Calculated properties

With r2SCAN, we obtain for intermetallic Sc3Zn2Ga (P-3m1) (remark: without LO-TO splitting) a highest zone-center phonon frequency of 237 cm-1.

With r2SCAN, we obtain for MgCd2Zn4O7 (magnesium cadmium zinc oxide) (Cm) (-1% (001) biaxial strain) (remark: without LO-TO splitting) a highest zone-center phonon frequency of 553 cm-1.

Calculations on Zr2Ni2Si (zirconium nickel silicide) (Immm) with PBEsol (remark: without LO-TO splitting) yield a highest zone-center phonon frequency of 414 cm-1.

With r2SCAN+D3(BJ), we obtain for 3R-NbSe2 (uniaxial ε_[11-20] = -1.5%, ε_⊥ = 0) (remark: without LO-TO splitting) a highest zone-center phonon frequency of 289 cm-1.

Calculations on Na2CdGeTe2Se2 (C2) with PET-OMAD-S (machine-learned potential) (remark: without LO-TO splitting) yield a highest zone-center phonon frequency of 276 cm-1.

Calculations on intermetallic IrPdCuGa (F-43m) (under an applied pressure of 10 GPa) with HSE06 (remark: without LO-TO splitting) yield a highest zone-center phonon frequency of 236 cm-1.

With vdW-DF-cx, we obtain for AuInSe2 (R3m) (remark: without LO-TO splitting) a highest zone-center phonon frequency of 162 cm-1.

Calculations on NaSc2BiO6 (R3) (at 8 GPa) with r2SCAN (remark: without LO-TO splitting) yield a highest zone-center phonon frequency of 691 cm-1.

With rigid-ion Morse (force field), we obtain for brookite TiO2 (Pbca) (sheared by +6.75% between the [100] and [001] axes) (remark: without LO-TO splitting) a highest zone-center phonon frequency of 879 cm-1. Experiment gives unstrained TiO2 (rutile, P42/mnm) a highest zone-centre phonon of 826 cm⁻¹ (single crystal, B2g mode).

With r2SCAN, we obtain for AlBN2 (Pmn2_1) (under an applied pressure of 4 GPa) (remark: without LO-TO splitting) a highest zone-center phonon frequency of 1010 cm-1.

With MACE-MPA-0 (machine-learned potential), we obtain for W2Cr3Si (tungsten chromium silicide) (Amm2) (remark: without LO-TO splitting) a highest zone-center phonon frequency of 306 cm-1.

With PBEsol, we obtain for CdAs2 (cadmium arsenide) (I4_122) (remark: without LO-TO splitting) a highest zone-center phonon frequency of 253 cm-1.

With PBEsol, we obtain for B5P2As2Sb (R3m) (remark: without LO-TO splitting) a highest zone-center phonon frequency of 794 cm-1.

With HSE06, we obtain for ordered Rb0.5Na0.5ZnP (P4mm) (remark: without LO-TO splitting) a highest zone-center phonon frequency of 299 cm-1.

Calculations on RaAlInTe4 (I222) (+2.4% uniaxial strain along [100], other dimensions held) with HSE06 (remark: without LO-TO splitting) yield a highest zone-center phonon frequency of 311 cm-1.

Calculations on Ti3Ge5As (C2) with PBEsol (remark: without LO-TO splitting) yield a highest zone-center phonon frequency of 283 cm-1.